Task: estimate the rev-vdW-DF2 result for an antiparallel bilayer of CdI2-type ZnBr2 on GaSe in AbbA CbA stacking (registry given bottom first, anions in caps, strained to a shared lattice constant a) (remark: not checked against measurements).
Answer: computed band gap 1.8 eV

Q: What does HSE06 on r²SCAN+rVV10 geometries give for polar orthorhombic (Pca21) Hf0.5Zr0.5O2 with Sn on 6.25% of the cation sites (clamped to the polar phase's (001) plane at +2% biaxial strain, in its own lowest orientation, one quasi-random Hf15Zr15Sn2O64 cell) (remark: not checked against measurements)?
A: The computed band gap (counting any defect levels) is 5.5 eV.

Task: estimate the rev-vdW-DF2 result for a bilayer of GaSe-type Ga2SSe (S-Ga-Ga-Se from the bottom) on PtSe2 in AbC BaaB stacking (registry given bottom first, anions in caps, strained to a shared lattice constant a) (remark: not checked against measurements).
Answer: computed band gap 1.2 eV

Task: estimate the HSE06 on r²SCAN+rVV10 geometries result for polar o-HfO2 with 6.25% of the cations replaced by Sc and 1.56% of the O sites left vacant as compensation (film orientation (111), biaxial strain +3%, one Hf30Sc2O63 SQS, switching path: uniform, polar ↔ spacer layer swap).
Answer: computed band gap (at the transition state) 5.4 eV

Task: estimate the HSE06 on r²SCAN+rVV10 geometries result for a 5-layer stack of MoSe2 in AbA BcB CaC BcB CaC stacking (sites lettered from the bottom, anions in capitals) (remark: not checked against measurements).
Answer: computed band gap 1.5 eV

Task: estimate the HSE06 on r²SCAN+rVV10 geometries result for polar orthorhombic Hf0.5Zr0.5O2 (space group Pca2_1) with 3.12% of the cations replaced by La and 1.56% of the anions replaced by F (unstressed, one Zr16Hf15LaO63F SQS, uniform polarization inversion, polar → tetragonal → reversed polar).
Answer: computed band gap (at the transition state) 5.9 eV

Q: What does DFT (LDA) give for layered hexagonal AlN co-doped with 16.7 cat% In and 16.7 cat% Gd, held flat (zero stress, one Al32In8Gd8N48 special quasirandom structure (SQS)) (remark: the same calculation in HSE06 missed its lab check; 4f levels left out)?
A: The computed band gap (counting any defect levels) is 1.6 eV.

Task: estimate the r²SCAN+rVV10 result for a 5-layer stack of InSe in AbbA BccB AbbA CaaC AbbA stacking (stacking listed bottom to top, anions in uppercase) (remark: not checked against measurements).
Answer: computed band gap 1.1 eV

Task: estimate the r²SCAN+rVV10 result for perovskite BaZrO3:Ga,F (1 Ga_Zr + 1 F_O per 8 f.u.) (lowest-energy configuration found, zero stress, space group P4) (remark: not checked against measurements).
Answer: computed band gap 3.7 eV

Task: estimate the HSE06 on r²SCAN+rVV10 geometries result for indium-doped HfO2, antipolar orthorhombic phase (Pbca), 6.25% of cation sites doped, 1.56% of oxygen sites vacant as compensation (Hf30In2O63 SQS supercell, one configuration, matched to the polar phase's (111) plane at +2% biaxial strain, own lowest-energy orientation) (remark: not checked against measurements).
Answer: computed band gap (counting any defect levels) 5.4 eV

Q: What does HSE06 on r²SCAN+rVV10 geometries give for rock salt GaN with Be on 4.17% of the cation sites and Zr on 4.17% of the cation sites (stress-free, one quasi-random Ga44Be2Zr2N48 cell) (remark: this method missed its lab check)?
A: The computed band gap (counting any defect levels) is 2.1 eV.

Task: estimate the DFT-r2SCAN result for magnesium and hafnium co-doped Al0.75Sc0.25N, rocksalt phase, at 4.17% and 4.17% of the cation sites, respectively (zero stress, one Al32Sc12Hf2Mg2N48 special quasirandom structure (SQS)) (remark: the same calculation in HSE06 missed its lab check).
Answer: computed band gap (counting any defect levels) 2.0 eV

Q: What does HSE06 on r²SCAN+rVV10 geometries give for rock salt ZnO with Zr on 4.17% of the cation sites and compensating vacancies on 4.17% of the cation sites (stress-free, one quasi-random Zn44Zr2O48 cell) (remark: this method missed its lab check)?
A: The computed band gap (counting any defect levels) is 2.9 eV.

Task: estimate the DFT-r2SCAN result for layered hexagonal (held flat) ZnO with Na on 4.17% of the cation sites and B on 4.17% of the cation sites (stress-free, one quasi-random Zn44Na2B2O48 cell) (remark: the same calculation in HSE06 missed its lab check).
Answer: computed band gap (counting any defect levels) 1.4 eV

Q: What does HSE06 on r²SCAN+rVV10 geometries give for Na/Y co-substituted wurtzite ZnO with cation-site fractions of 8.33% Na and 8.33% Y (zero stress, one Zn40Na4Y4O48 special quasirandom structure (SQS)) (remark: this method missed its lab check)?
A: The computed band gap (counting any defect levels) is 2.6 eV.

Task: estimate the HSE06 on r²SCAN+rVV10 geometries result for Hf0.5Zr0.5O2:(Al,Ta) in the polar Pca2₁ phase, on 6.25% and 6.25% of cation sites respectively ((001) film biaxially strained by 0%, one Hf14Zr14Al2Ta2O64 SQS, P reversal in 32 f.u., lowest path found, path unconstrained).
Answer: computed band gap (at the transition state) 5.6 eV

Task: estimate the DFT-PBEsol result for t-ZrO2 (P42/nmc) with 3.12% C on the anion sites and 3.12% compensating O vacancies (per O site) (Zr32C2O60 supercell, cell shape and volume relaxed to zero stress) (remark: not checked against measurements).
Answer: computed band gap (counting any defect levels) 2.5 eV

Task: estimate the HSE06 on r²SCAN+rVV10 geometries result for HfO2:(Ba,Ta) in the polar Pca2₁ phase, on 6.25% and 12.5% of cation sites respectively (zero external stress, one special quasi-random Hf26Ta4Ba2O64 cell, domain-wall-free switching with interchange of the spacer and polar layers).
Answer: computed band gap (at the transition state) 4.9 eV

Q: What does HSE06 on r²SCAN+rVV10 geometries give for perovskite BaTiO3 with 1 Ta for Ti and 1 N for O in 8 formula units (lowest arrangement found, stress-free, space group Cm) (remark: not checked against measurements)?
A: The computed band gap is 3.1 eV.

Task: estimate the HSE06 on r²SCAN+rVV10 geometries result for layered hexagonal AlN co-doped with 8.33 cat% Zn and 8.33 cat% Zr, held flat (epitaxially strained to the (0001) plane of the wurtzite phase at -3% biaxial strain, single Al40Zn4Zr4N48 SQS) (remark: this method missed its lab check).
Answer: computed band gap (counting any defect levels) 3.1 eV

Q: What does HSE06 on r²SCAN+rVV10 geometries give for a bilayer of GaSe-type In2SSe (S-In-In-Se from the bottom) in AbbA BaaB stacking (stacking listed bottom to top, anions in uppercase) (remark: not checked against measurements)?
A: The computed band gap is 2.1 eV.

Q: What does DFT-PBEsol give for B-doped rock-salt MgO with 2 Mg vacancies (4 B for Mg in 16 formula units) (energetically most favorable arrangement found, stress-free monoclinic cell (Cm)) (remark: not checked against measurements; the rock-salt cell is partly reconstructed)?
A: The computed band gap is 4.3 eV.

Q: What does HSE06 on r²SCAN+rVV10 geometries give for Hf0.5Zr0.5O2:(Al,Mo) in the polar Pca2₁ phase, on 12.5% and 6.25% of cation sites respectively (zero external stress, one special quasi-random Hf13Zr13Al4Mo2O64 cell, domain-wall-free switching with interchange of the spacer and polar layers) (remark: another path to the same state is lower)?
A: The computed band gap (at the transition state) is 3.3 eV.

Q: What does HSE06 on r²SCAN+rVV10 geometries give for antipolar orthorhombic (Pbca) Hf0.5Zr0.5O2 doped with 12.5 cat.% Ce (Hf14Zr14Ce4O64 SQS supercell, one configuration, matched to the polar phase's (111) plane at +2% biaxial strain, own lowest-energy orientation) (remark: not checked against measurements)?
A: The computed band gap (counting any defect levels) is 3.8 eV.